Computed values

| Compound | System | Functional | Remark | Thermodynamic threshold energy at 0 K [eV] |
|---|---|---|---|---|
| gas-phase electron-impact dissociative ionization e + NiOBr → NiBr⁺ + O + 2e | - | PBE0-D3(BJ)//ωB97X-D3(BJ) | not checked against measurements; a ground state's spin is unsure | 12.22 |
| the gas-phase ion-pair formation e⁻ + PH(iPr) → PH⁻ + iPr⁺ + e⁻ | - | B2GP-PLYP-D3(BJ)//ωB97X-D3(BJ) | not checked against measurements | 9.03 |
| gas-phase dissociative ionization e⁻ + ZnMe(CH2tBu) → Zn(CH2tBu)⁺ + CH3 + 2 e⁻ | - | B2GP-PLYP-D3(BJ)//ωB97X-D3(BJ) | not checked against measurements | 9.69 |
| fragmentation of gaseous Sb(CF3)2 into Sb(CF3) and CF3⁻ upon electron capture | - | PBE0-D3(BJ)//ωB97X-D3(BJ) | not checked against measurements | 0.58 |
| gas-phase dissociative ionization e⁻ + Rh(MeCp)(CO) → Rh(MeCp) + CO⁺ + 2 e⁻ | - | ωB97M-V//ωB97X-D3(BJ) | not checked against measurements; a ground state's spin is unsure | 16.00 |
| EI fragmentation GeO(OH) + e⁻ → [OH]⁺ + GeO + 2e⁻ (gas phase) | - | PBE0-D3(BJ)//ωB97X-D3(BJ) | not checked against measurements | 14.70 |
| reaction IrBr(CO)2(g) + e⁻ → Ir(CO)2⁺(g) + Br⁻(g) + e⁻ | - | CCSD(T)//ωB97X-D3(BJ) | not checked against measurements; a ground state's spin is unsure | 8.59 |
| reaction TeI2(g) + e⁻ → TeI⁺(g) + I⁻(g) + e⁻ | - | PBE0-D3(BJ)//ωB97X-D3(BJ) | not checked against measurements | 6.98 |
| gas-phase ion-pair formation e⁻ + iPrOH → OiPr⁺ (rearranged) + H⁻ + e⁻ | parent molecule: isopropanol | PBE0-D3(BJ)//ωB97X-D3(BJ) | not checked against measurements | 9.34 |
| EI fragmentation Pb(OH)2 + e⁻ → [OH]⁺ + Pb(OH) + 2e⁻ (gas phase) | - | B2GP-PLYP-D3(BJ)//ωB97X-D3(BJ) | not checked against measurements | 16.33 |
| reaction GeBr4(g) + e⁻ → GeBr3⁺(g) + Br⁻(g) + e⁻ | - | r²SCAN-D4//ωB97X-D3(BJ) | not checked against measurements | 7.86 |
| gas-phase ion-pair formation e⁻ + ZrCl3(NHMe) → ZrCl3⁻ + NHMe⁺ (rearranged) + e⁻ | - | r²SCAN-D4//ωB97X-D3(BJ) | not checked against measurements; a ground state's spin is unsure | 8.79 |
| the gas-phase dissociative ionization e⁻ + SiMe3(NHSiMe3) → SiMe2(NHSiMe3)⁺ + CH3 + 2 e⁻ | - | CCSD(T)//ωB97X-D3(BJ) | not checked against measurements | 9.39 |
| gas-phase ion-pair formation e⁻ + Ti(CH2SiMe3)Cl3 → TiCl3⁻ + CH2SiMe3⁺ (rearranged) + e⁻ | - | ωB97M-V//ωB97X-D3(BJ) | not checked against measurements | 6.43 |
| gas-phase dissociative ionization e⁻ + GeH2(py) → GeH(py) + H⁺ + 2 e⁻ | py: pyridine | ωB97M-V//ωB97X-D3(BJ) | not checked against measurements | 16.38 |
| dissociative electron capture by gaseous CF2Br2 to give CFBr2⁻ and atomic fluorine | - | ωB97M-V//ωB97X-D3(BJ) | not checked against measurements | 2.56 |
| gas-phase electron-impact dissociative ionization e + SeBr3 → SeBr2⁺ + Br + 2e | - | r²SCAN-D4//ωB97X-D3(BJ) | not checked against measurements | 9.85 |
| dissociative ionization of gaseous RuBr2(CO)2 to RuBr2(CO)⁺ + CO + 2e⁻ by electron impact | - | r²SCAN-D4//ωB97X-D3(BJ) | not checked against measurements; a ground state's spin is unsure | 10.76 |
| dissociative electron capture by gaseous SiCl3(NSi2H6) to give SiCl2(NSi2H6)⁻ and atomic chlorine | - | CCSD(T)//ωB97X-D3(BJ) | not checked against measurements | 2.13 |
| dissociative ionization of gaseous C2H5Cl to CH2Cl⁺ + CH3 + 2e⁻ by electron impact | parent molecule: chloroethane | ωB97M-V//ωB97X-D3(BJ) | - | 12.45 |
| gas-phase dissociative electron attachment e⁻ + toluene → CH2Ph + H⁻ | - | ωB97M-V//ωB97X-D3(BJ) | not checked against measurements | 3.07 |
| gas-phase dissociative ionization e⁻ + Sn(iPr) → Sn⁺ + iPr + 2 e⁻ | - | CCSD(T)//ωB97X-D3(BJ) | not checked against measurements | 9.02 |
| gas-phase dissociative ionization e⁻ + GeMe(NH2) → Ge(NH2)⁺ + CH3 + 2 e⁻ | - | r²SCAN-D4//ωB97X-D3(BJ) | not checked against measurements | 9.52 |
| gas-phase dissociative electron attachment e⁻ + n-C3F7OCF=CF2 → n-C3F7⁻ + CF2CFO | parent molecule: perfluoro(propyl vinyl ether) | ωB97M-V//ωB97X-D3(BJ) | not checked against measurements | 0.13 |